Calculated properties

r²SCAN run on germanium, substitutional P impurity complexed with a substitutional P impurity, at the measured lattice, charge 0, D3d symmetry, local vibrational mode: the 2nd highest of 2, shared by the defect's P and P, 2-fold degenerate (remark: the cell may be too small; may depend on the cell's size and k-points) finished: fraction of the mode's kinetic energy on the other of the two defect P atoms = 0.40, KE(P)/KE(mode) for one of the defect's two P atoms = 0.34, squared amplitude of the normalized mass-weighted eigenvector on a Ge atom 2.35 Å from the defect P, largest of 6 such values = 0.04, 2nd largest fractional contribution to the mode kinetic energy among the 6 Ge neighbours 2.35 Å away from the P of the defect = 0.04, fraction of the mode's kinetic energy on a Ge atom 2.35 Å from the defect's P atom (3rd largest fraction among 6 such atoms) = 0.04, squared amplitude of the normalized mass-weighted eigenvector on a Ge atom 2.35 Å from the defect P, 4th largest of 6 such values = 0.04